TPSS predicts that Sc<sub>9</sub>B<sub>3</sub>In<sub>2</sub>Sn (No. 164) (remark: doubtful: it includes the strain energy of another functional's geometry) has an energy of mixing ΔE<sub>mix</sub> (reference states: Sc<sub>3</sub>BIn and Sc<sub>3</sub>BSn, both in space group Pm-3m) of -3.512 meV per atom.